Calculated properties

r2SCAN on r2SCAN+rVV10 geometries run on clean (111) surface of iridium, C atom (bonded to 2 H and 2 C; one of 2 alike) of intact adsorbed Ru(EtCp)2, surface coverage 0.98 nm⁻² (remark: partly dissociated, with a bond stretched by over 18%; at best metastable, as a reacted form is lower) finished: ground-state q_Bader(C) = 0.10 e, max–min spread in initial-state C 1s chemical shifts among like atoms = 0.18 eV
r2SCAN on r2SCAN+rVV10 geometries run on amorphous SiO2 with 4.1 OH per nm², C atom (in a molecule with no bond to the surface; bonded to H and 2 N) of intact adsorbed imidazole, coverage 0.69 per nm² (remark: one small patch, and a learned potential made the glass; the surface is metastable, as it has a lower form) finished: ground-state q_Bader(C) = 1.05 e, Bader charge on core-ionised C, counting the hole's positive charge = -0.20 e, increase in the adsorbate's Bader electron population with the core hole (an overestimate of the charge transfer) = 0.09
r2SCAN on r2SCAN+rVV10 geometries run on Ru(0001), with a quarter layer of O in hcp hollows (2×2), C atom (bonded to 3 H and Si; one of 3 alike) of intact adsorbed SiMe3Cl, coverage 0.99 per nm² (remark: at best metastable, as a reacted form is lower) finished: ground-state q_Bader(C) = -0.81 e, max–min spread in initial-state C 1s chemical shifts among like atoms = 0.15 eV
r2SCAN on r2SCAN+rVV10 geometries run on NiAl(110) (clean surface), C atom (bonded to H, 2 C and Hf; one of 5 alike) of intact adsorbed HfCp(NMe2)3, surface coverage 1.08 nm⁻² finished: ground-state q_Bader(C) = -0.27 e, max–min spread in initial-state C 1s chemical shifts among like atoms = 0.30 eV
r2SCAN on r2SCAN+rVV10 geometries run on adsorbate-free Ge(100) with buckled Ge-Ge dimers in a p(2×2) arrangement, C atom (bonded to 2 C and N) of intact adsorbed aniline, surface coverage 0.78 nm⁻² (remark: less sure, as electrons probably drifted into a level that the hole pulls down) finished: Bader charge on core-ionised C, counting the hole's positive charge = -0.87 e, increase in the adsorbate's Bader electron population with the core hole (an overestimate of the charge transfer) = 0.29
r2SCAN on r2SCAN+rVV10 geometries run on bare (-111) surface of monoclinic HfO2, C atom (bonded to 2 H, C and Zn, and to Hf of the surface) of intact adsorbed ZnEt2, surface coverage 0.76 nm⁻² finished: ground-state q_Bader(C) = -0.42 e, Bader charge on core-ionised C, counting the hole's positive charge = -1.19 e, increase in the adsorbate's Bader electron population with the core hole (an overestimate of the charge transfer) = 0.19
r2SCAN on r2SCAN+rVV10 geometries run on amorphous Al2O3 with a surface OH density of 7.2 nm⁻², C atom (bonded to 3 H and C) of intact adsorbed EtSH, surface coverage 0.90 nm⁻² (remark: one small patch, and a learned potential made the glass; the surface is metastable, as it has a lower form) finished: ground-state q_Bader(C) = 0.07 e, Bader charge on core-ionised C, counting the hole's positive charge = -1.10 e, increase in the adsorbate's Bader electron population with the core hole (an overestimate of the charge transfer) = 0.08
r2SCAN on r2SCAN+rVV10 geometries run on Si(100)-(2×1), with one H on each dimer atom, C atom (in C5H9O2; bonded to H, O and 2 C) of reacted acetylacetone (enol) (turned into C5H9O2 (with H from the slab, on Si)), coverage 0.85 per nm² (remark: other products may be lower) finished: ground-state q_Bader(C) = 0.46 e, Bader charge on core-ionised C, counting the hole's positive charge = -0.60 e, increase in the adsorbate's Bader electron population with the core hole (an overestimate of the charge transfer) = 0.17
r2SCAN on r2SCAN+rVV10 geometries run on bare CoSi2(111), ending in a Si-Co-Si trilayer, C atom (in CH3; bonded to 3 H, and to Si of the surface; one of 2 alike) of reacted AlMe3 (split into CH3Al (on Co and Si) and 2 × CH3 (on Si)), coverage 0.91 per nm² (remark: other products may be lower) finished: ground-state q_Bader(C) = -0.70 e, Bader charge on core-ionised C, counting the hole's positive charge = -1.38 e, increase in the adsorbate's Bader electron population with the core hole (an overestimate of the charge transfer) = 0.45
r2SCAN on r2SCAN+rVV10 geometries run on clean (110) surface of tungsten, C atom (bonded to 3 H and C; one of 2 alike) of intact adsorbed iPrOH, surface coverage 0.88 nm⁻² (remark: the hole is probably overscreened in this small cell) finished: Bader charge on core-ionised C, counting the hole's positive charge = -1.14 e, increase in the adsorbate's Bader electron population with the core hole (an overestimate of the charge transfer) = 0.32
r2SCAN on r2SCAN+rVV10 geometries run on clean (110) surface of molybdenum, C atom (bonded to 3 H and C) of intact adsorbed butanal, surface coverage 0.89 nm⁻² finished: ground-state q_Bader(C) = 0.05 e
r2SCAN on r2SCAN+rVV10 geometries run on clean (0001) surface of β-Si3N4, C atom (bonded to 3 H and Si; one of 3 alike) of intact adsorbed SiMe3Cl, surface coverage 0.67 nm⁻² (remark: the surface is metastable, as it has a lower form; at best metastable, as a reacted form is lower) finished: ground-state q_Bader(C) = -0.73 e, Bader charge on core-ionised C, counting the hole's positive charge = -1.38 e, increase in the adsorbate's Bader electron population with the core hole (an overestimate of the charge transfer) = 0.12, max–min spread in initial-state C 1s chemical shifts among like atoms = 0.15 eV